Calculations on the reaction N-H* + MoCl5 → N-MoCl4* + HCl on α-cristobalite SiO2(101) with 4.9 NH2 per nm² (1.63 nm² cell) with r²SCAN+rVV10 (remark: this method missed its lab check on barriers; the slab has a lower form; the surface is metastable, as it has a lower form) yield a surface reaction barrier starting from the adsorbed state of 0.52 eV and a transition-state energy relative to the separated reactants of -1.08 eV.
With HSE06 on r²SCAN geometries, we obtain for an O atom (neighbours In at 2.19 Å (which has 5 O), In at 2.19 Å (6 O), In at 2.23 Å (4 O), In at 2.38 Å (6 O); 2.92 Å from the defect) at an O vacancy (charge +1; the missing O was bonded to 4 In; nearest metals In at 1.9 Å, In at 2.1 Å, In at 2.4 Å, In at 2.9 Å and In at 3.7 Å) in amorphous In-Zn-O with In:Zn = 5:1 (remark: a learned potential made the glass; it may ionize in a larger cell; this form is never the stable one in HSE06) a s-channel spin population in the atom's projector augmented-wave sphere of 0.010 electrons and a spin-up minus spin-down p occupancy of the atom's PAW sphere of 0.061 electrons.
With DFT-HSE06, we obtain for interstitial K in hexagonal La2O3 (P-3m1) (in the lowest form on its migration path) (remark: not checked against measurements) a relaxation volume of the defect with charge +1, electron chemical potential at the VBM of 14.0 Å3 and a charge-state +1 relaxation volume, Fermi level pinned to the conduction band edge of 14.9 Å3.
Calculations on the reaction GaCl3(g) + H* → GaCl2* + HCl(g) (exchange with a surface group; the molecule's Cl atom bonds to the surface group's H atom, and the rest of the molecule stays on the surface) at a surface Ga atom on H-terminated GaN(0001) (H adatoms at 0.75 per surface atom, 1.05 nm² cell) with r²SCAN+rVV10 yield a ZPE(TS) − ZPE(adsorbed state) of -0.08 eV, a zero-point correction to E_TS, with the separated reactants as the zero of energy of -0.05 eV, a change in the pre-reaction adsorption energy on including ZPE of 0.03 eV and a ZPE(separated products) − ZPE(separated reactants) of -0.02 eV.
With r²SCAN-D4//PBE0-D3(BJ), we obtain for the gas-phase reaction NbCl5 → NbCl4 + Cl (remark: not checked against measurements) a ΔH_r(T = 298 K) of 304.2 kJ mol⁻¹.
Calculations on interstitial C segregated to the (112)[1-10] STGB of the θ phase CuAl2 (most stable interstitial site, solute coverage of 1 atom per 0.83 nm²) with DFT-r2SCAN (remark: not checked against measurements) yield a solute segregation energy from a bulk interstitial position in CuAl2 (negative for binding) of -0.30 eV.
Calculations on Cs2Cu5Se4 (Cmcm, no. 63) (at the r2SCAN equilibrium geometry, lattice constants ordered a < c < b) with LAK yield a product of bulk resistivity and electron mean free path for current along a, with constant mean free path of 19.6 ×10⁻¹⁶ Ω m², a (ρ₀λ)_b, constant mean free path of 667 ×10⁻¹⁶ Ω m², a ρ₀λ product along c (constant mean free path approximation) of 170 ×10⁻¹⁶ Ω m² and a ρλ product (constant mean free path, from the direction-averaged conductivity) of 51.3 ×10⁻¹⁶ Ω m².
Calculations on Li/Ga co-substituted wurtzite ZnO with cation-site fractions of 4.17% Li and 4.17% Ga (zero external stress, random alloy modelled by one Zn44Li2Ga2O48 SQS, no domain walls) with DFT-HSE06 (remark: the same calculation in r2SCAN+rVV10 missed its lab check) yield a piezoelectric tensor component d33 of 10.0 pm/V, a piezoelectric tensor component d31 of -4.8 pm/V, a piezoelectric tensor component d15 of -9.9 pm/V and a d33,f of a substrate-clamped film along the c axis of 5.49 pm/V.
Calculations on the elementary step SiHCl3* + * → SiHCl2* + Cl* on Mo(111) with optB88-vdW//rev-vdW-DF2 (remark: not checked against measurements) yield a reaction energy relative to isolated adsorbed species, without coadsorbate interactions of -2.82 eV.
Calculations on the reaction Si-N + NH3 → Si-NH2 + H-N of one molecule with one Si-N bond in amorphous Si2N2O (at one 1.87 Å bond picked for a low product, with the attacked Si bonded to 1 O and 3 N, and the leaving N to 3 Si at angles of 89° and 153° to the bond, before the molecule comes) with r²SCAN+rVV10 (remark: a learned potential made the glass) yield a net Bader charge of the silicon atom under attack of 3.10 e and a Bader charge q(N) of the leaving atom of -2.27 e.
With RPBE//rev-vdW-DF2, we obtain for the reaction 2 Ni(CH2CHCH2)Cp(g) + SiH2Cl2(g) → Ni2Si(s) + 2 CpH(g) + 2 CH2CCH2(g) + 2 HCl(g) (remark: this method missed its lab check, putting depositions too far uphill) a ZPE-uncorrected reaction energy (electronic energies only) of 1.30 eV, a reaction free energy at 200 °C with each gas at 1 bar of -1.06 eV, a reaction free energy at 300 °C with each gas at 1 bar of -1.51 eV and a reaction free energy at 400 °C with each gas at 1 bar of -1.95 eV.
With ωB97M-V/C-PCM//B3LYP-D4, we obtain for the NH3-aided B-O hydrolysis step in the aqueous etching of borosilicate glass (cluster model B(OH)2-OSi(OH)3) (3 added explicit waters, c(etchant) = 1 mol/L, along the associative path) (remark: this method missed its lab check; the change with temperature is unreliable) a per-bond log10 TST rate (rate in s⁻¹) for 1 M etchant at T = 80 °C of 4.2.
With rev-vdW-DF2, we obtain for SiOCH(CH2N(CH3)2)(CH3) adsorbed on Ni/Si-terminated NiSi(111) precovered with 7.8 O per nm² (surface cell area 1.16 nm²) (remark: this method missed its lab check on clean surfaces; the surface itself rearranges; the layer rearranges into a lower form than its reference; the search may have missed a lower arrangement of the layer) an E_f vs. CH4(g), NH3(g), H2O(g), SiH4(g) and H2(g) of 2.07 eV and an adsorption energy relative to that on the clean surface (positive = destabilized) of 0.18 eV.
With DFT-r2SCAN, we obtain for self-trapped holes (a peroxide at charge +2) in amorphous In-Ga oxide (In:Ga = 1:2) (on atoms within a few Å of an O site at the top of the valence band, originally bonded to Ga at 1.84 Å, Ga at 1.87 Å, Ga at 1.89 Å) (remark: a learned potential made the glass; not checked against measurements, and a related check on crystals missed; a single hole may be bound too weakly; one site in one model) a transition level ε(2+/+) measured down from the CBM of 1.63 eV and a transition level ε(2+/+) measured from the VBM of 0.35 eV.
Calculations on Hf at the Zr position in monoclinic zirconium dioxide (atoms exchanged with reservoirs of the pure elements) with r²SCAN with HSE06 band edges (remark: not checked against measurements) yield an energy of defect formation with the Fermi level at the gap centre of -0.16 eV and an equilibrium charge state for a mid-gap Fermi level of 0.00 e.
Calculations on wurtzite Ga0.75Sc0.25N alloyed with Al at 8.33% of the cation sites (stress-free, single Ga32Sc12Al4N48 special quasirandom structure, collective polarization reversal through the hexagonal-BN-like intermediate) with DFT-r2SCAN (remark: the same calculation in r2SCAN+rVV10 missed its lab check; real films switch at far lower fields) yield an intrinsic coercive field from the maximum slope of the switching path, forward of 26.2 MV/cm and an intrinsic E_c from the steepest slope of the path (backward) of 26.3 MV/cm.
With rev-vdW-DF2//r²SCAN+rVV10, we obtain for MoO2Br2 adsorbed on a full inhibitor layer of aniline (bound by aniline → C6H6N* + ½ H2; 4.5 per nm²), less one molecule per cell, on clean (100)-oriented TiN surface (1.78 nm² supercell) (remark: not checked against measurements) a molecular adsorption energy (negative if bound) of -3.39 eV.
With optB88-vdW//rev-vdW-DF2, we obtain for the elementary step CH3NHC* + * → CH3NC* + H* on Ru(0001) (remark: not checked against measurements) a reaction energy relative to isolated adsorbed species, without coadsorbate interactions of 0.16 eV.
Calculations on an isolated neutral Cl–As atom pair (lowest-energy state found, classical scattering from the repulsive branch, as a function of c.m. collision energy) with scalar-relativistic Hartree-Fock (remark: not checked against measurements) yield a momentum-transport cross section for collisions at 100 eV of 3.75 Å², a momentum-transport cross section for collisions at 300 eV of 2.15 Å², a momentum-transport cross section for collisions at 1000 eV of 1.06 Å² and a momentum-transport cross section for collisions at 3000 eV of 0.508 Å².
Calculations on a restructured amorphous Si3N4 surface bearing NH2 and NH following uptake of 6.9 HCl per nm² (1.16 nm² surface cell) with r²SCAN+rVV10 (remark: a rebuilt layer, which a real surface needn't reach; one patch of a glass that a learned potential made) yield an avg. Bader partial charge, added Cl on 1 Si of -0.79 e and a mean length of the Cl-Si bonds formed by added Cl with Si coordination number 1 of 2.064 Å.
Calculations on the reaction [C5H7O2]* + HfCl4 → Cl* + [C5H7O2]HfCl3* at a full inhibitor layer of acetylacetone (enol) (bound by Hacac + OH* → C5H7O2* + H2O; 2.0 per nm²), less one molecule per cell, on amorphous TiO2 with 4.1×10¹⁴ OH/cm² (1.46 nm² supercell) with optB88-vdW//r²SCAN+rVV10 (remark: not checked against measurements; one patch of a glass that a learned potential made) yield a reaction energy before product desorption, relative to the separated reactants of -1.20 eV.
With r²SCAN+rVV10, we obtain for Pca2₁ ZrO2 with 6.25% Ge on the cation sites ((001) film, equibiaxial strain +2%, one SQS realization (Zr30Ge2O64), lowest unconstrained path found for polarization switching in 32 f.u.) a transition-state volume per cation of 34.86 Å3 and a computed band gap (at the transition state) of 4.38 eV.
With DD-PBE0, we obtain for an interstitial water molecule (undissociated or as an OH pair) in a-In2O3 (at a site beside a void where it rests at charge 0 as two hydroxyls, with O bonded to In at 2.19 Å, In at 2.20 Å, In at 2.62 Å, and O bonded to In at 2.21 Å, In at 2.23 Å, Fermi level at the conduction band minimum, against water vapour) (remark: a learned potential made the glass; not checked against measurements, and a related check on crystals missed; without dispersion; one site in one model) an E^f (q = 0) of -0.92 eV.
Calculations on CuInP2S6-type monolayer CuInP2S6 (in a form with no polar shift, on its own relaxed lattice) with DFT-PBEsol (remark: not checked against measurements) yield an energy difference ΔE vs. the polar structure of 217.92 meV per 10-atom cell.
Calculations on the reaction RhCp(CO)2* → Rh(CO)2* + (Cp)* on Rh(111) precovered with 5.1 H per nm² (1.57 nm² cell) with harmonic transition-state theory on optB88-vdW//rev-vdW-DF2 (remark: the same calculation in rev-vdW-DF2 missed its lab check on clean surfaces' barriers; only an estimate, as no saddle converged; may be too fast, as any rise to the separated fragments isn't counted; DFT didn't follow the whole path) yield a log₁₀ of the forward rate constant k_f (s⁻¹) at 200 °C of 7.4, a log₁₀ of the forward rate constant k_f (s⁻¹) at 300 °C of 8.3, a log₁₀ of the forward rate constant k_f (s⁻¹) at 400 °C of 9.0 and a log10(reaction probability per collision from the gas) at 300 °C, site blocking by the layer ignored of 0.0.
With DFT-r2SCAN, we obtain for a Zn atom (with a share of the trapped electrons; neighbours O at 1.98, 2.06 and 2.07 Å; nearest metal Zn at 2.61 Å; 1.7 Å from the defect) at an O vacancy (charge 0; the missing O was bonded to 1 In and 3 Zn; nearest metals Zn at 1.7 Å, Zn at 1.8 Å, In at 2.0 Å, Zn at 2.4 Å and In at 3.3 Å) in amorphous In-Zn-O with In:Zn = 1:3 (remark: a learned potential made the glass) an additional s electron count in the atom's sphere compared with its defect-free value of 0.05.
Calculations on Gd-doped layered hexagonal Al0.83Sc0.17N (4.17% of cation sites, layers held flat) (0 GPa, Al38Sc8Gd2N48 quasirandom supercell, single configuration) with DFT-PBEsol (remark: not checked against measurements) yield a ΔE relative to wurtzite of 130.6 meV per formula unit.
With detailed balance with unit sticking on RPBE//rev-vdW-DF2, we obtain for Rh(Me-amd)(CO)2 adsorbed on Al/Rh-terminated RhAl(110) (Me-amd: N,N'-dimethylacetamidinate) (remark: the same calculation in rev-vdW-DF2 missed its lab check on binding energies) a log10 of the rate constant for desorption in s⁻¹ at 200 °C of 10.0, a log10 of the rate constant for desorption in s⁻¹ at 300 °C of 11.7 and a log10 of the rate constant for desorption in s⁻¹ at 400 °C of 12.9.
Calculations on SiHF3_ads → SiHF2_ads + F_ads on silicon-terminated TiSi2(111) with the C54 structure with rev-vdW-DF2 (remark: a lower path, on which other bonds change too, may exist) yield a stretched F-Si bond length in the TS geometry (bond breaking) of 1.73 Å, a magnitude of the imaginary vibrational wavenumber at the saddle point, slab kept rigid of 113 1/cm, a Q_ads^TS (Bader, net) of -0.46 e and a zero-point energy correction to the forward activation energy of -0.04 eV.
Calculations on AlIr (100) (Pm-3m, no. 221) (17.9 Å slab with stepped termination, surface cell a = 4.23 Å, b = 4.23 Å, outermost Al site) with DFT-r2SCAN yield a Bader effective charge Q of 1.65 e and a d_min(Al-Ir) of 2.477 Å.
Calculations on polar Pca2₁ ZrO2 containing Ba on 3.12% of cation sites together with compensating O-site vacancies on 1.56% of O sites ((111) layer strained biaxially by +2%, random alloy modelled by a single Zr31BaO63 SQS, no domain walls, long axis as 1 and polarization direction as 3, fluorite taken as the nonpolar reference) with DFT-r2SCAN (remark: not checked against measurements) yield a piezoelectric tensor element e33 of -1.50 C/m², a piezoelectric tensor element e31 of -2.96 C/m², a piezoelectric tensor element e32 of -2.29 C/m², a piezoelectric tensor element e15 of -0.55 C/m² and a piezoelectric tensor element e24 of 0.57 C/m².
With r²SCAN+rVV10, we obtain for a C atom (bonded to 3 H and N; one of 8 alike) of intact adsorbed Zr(NMe2)4 on surface-hydroxylated (0001) α-Al2O3 (areal density of bridging OH = 15.3 nm⁻²) (coverage 0.73 × 10¹⁴ cm⁻²) a shortest C-H bond distance of 1.09 Å, a largest bond length d(C–H) of 1.10 Å, a r(C-N) of 1.45 Å and a height above the topmost non-hydrogen atom of the adsorbate-free surface of 2.8 Å.